First-principles data

We ran DFT (r2SCAN) on the 4H polytype of SiC (P6₃mc) in which bismuth occupies 0.781% of the carbon sites (3.8×10²⁰ dopants per cm³) (periodic array of neutral dopants, site beside 4 Si (hexagonal), at the undoped r2SCAN lattice, site symmetry 3m, no spin-orbit coupling) (remark: not checked against measurements; another form is close in energy, and other methods may prefer it; its carriers are neither clearly free nor bound) and found that its theoretical first moment of the minority-spin Bi p-derived in-gap band, measured from the VBM is 0.34 eV, its theoretical bottom of the minority-spin bismuth p level in the gap above the valence band edge is 0.11 eV, its theoretical upper band edge of the in-gap Bi p level (minority spin) above the VB edge is 0.59 eV, its occupation of the Bi p level in the gap, minority spin is 100 % and its fraction on the bismuth atom of the minority-spin Bi p level in the gap is 27 %.